Computed values

[DFT (LDA)] van der Waals stack of two oppositely oriented HfSe2 monolayers in the AbC AcB arrangement, with +2% biaxial strain applied, stacking notation starts at the bottom, capitals mark anions (remark: not checked against measurements): interlayer spacing between the facing atomic planes = 2.986 Å, electrostatic potential step (vacuum above minus below) = 88.6 mV, interlayer shear mode of rigid layers = 11.7 cm-1, interlayer breathing mode of rigid layers = 28.3 cm-1, mean electrostatic potential at the upper layer's atoms minus the lower's = 72.9 mV
[rev-vdW-DF2] an antiparallel bilayer of PtS2 in AbC AcB stacking, at -4% biaxial strain, sites lettered from the bottom, anions in capitals (remark: not checked against measurements; sensitive to the choice of valence shells): interlayer spacing between the facing atomic planes = 2.928 Å
[optB86b-vdW] antiparallel bilayer of MoS2 in AbA BaB stacking, bottom-up stacking notation, uppercase anions (remark: not checked against measurements; sensitive to the choice of valence shells): interlayer spacing between the facing atomic planes = 3.059 Å
[DFT (LDA)] parallel-stacked bilayer WSe2 in AbA BcB registry, with +1% biaxial strain applied, stacking notation starts at the bottom, capitals mark anions (remark: not checked against measurements): interlayer spacing between the facing atomic planes = 3.055 Å, electrostatic potential step (vacuum above minus below) = -72.3 mV, interlayer shear mode of rigid layers = 16.8 cm-1, interlayer breathing mode of rigid layers = 26.1 cm-1, splitting of the top two valence bands at K = 84 meV, mean electrostatic potential at the upper layer's atoms minus the lower's = -69.7 mV
[DFT (LDA)] AcBbA BcCaB-stacked α-In2Se3 bilayer with the fourfold-coordinated sides facing inward, with -1% biaxial strain applied, stacking notation starts at the bottom, capitals mark anions (remark: not checked against measurements; a layer's own planes slip at some shifts, so it may keep its form only by symmetry): interlayer spacing between the facing atomic planes = 2.911 Å, electrostatic potential step (vacuum above minus below) = -17.8 mV, interlayer shear mode of rigid layers = 12.6 cm-1, interlayer breathing mode of rigid layers = 22.3 cm-1, mean electrostatic potential at the upper layer's atoms minus the lower's = -19.3 mV
[r²SCAN+rVV10] antiparallel bilayer of MoSe2 in AbA BaB stacking, bottom-up stacking notation, uppercase anions: interlayer spacing between the facing atomic planes = 3.257 Å, interlayer shear mode of rigid layers = 17.1 cm-1, interlayer breathing mode of rigid layers = 29.9 cm-1
[DFT (LDA)] an antiparallel bilayer of Bi2Se3 on InSe in AbbA BaCbA stacking, sites lettered from the bottom, anions in capitals, strained to a common lattice (remark: not checked against measurements): interlayer spacing between the facing atomic planes = 2.834 Å, electrostatic potential step (vacuum above minus below) = 5.2 mV, interlayer shear mode of rigid layers = 10.7 cm-1, interlayer breathing mode of rigid layers = 24.2 cm-1
[optB86b-vdW] bilayer H-MoTe2 at 0° twist with the stacking sequence AbA BcB, bottom-up stacking notation, uppercase anions (remark: not checked against measurements; sensitive to the choice of valence shells): interlayer spacing between the facing atomic planes = 3.445 Å
[r²SCAN+rVV10] van der Waals stack of two oppositely oriented SnSe2 monolayers in the AbC AcB arrangement, with -2% biaxial strain applied, stacking notation starts at the bottom, capitals mark anions (remark: not checked against measurements): interlayer spacing between the facing atomic planes = 3.161 Å, electrostatic potential step (vacuum above minus below) = 11.3 mV, interlayer shear mode of rigid layers = 15.1 cm-1, interlayer breathing mode of rigid layers = 25.9 cm-1, mean electrostatic potential at the upper layer's atoms minus the lower's = 14.0 mV, electron transfer from the lower layer to the upper = -0.26 ×10¹² cm⁻²
[optB86b-vdW] parallel bilayer of SnS2 on H-MoTe2 in AbA BcA stacking, stacking notation starts at the bottom, capitals mark anions, common in-plane lattice imposed on the layers (remark: not checked against measurements; sensitive to the choice of valence shells): interlayer spacing between the facing atomic planes = 3.119 Å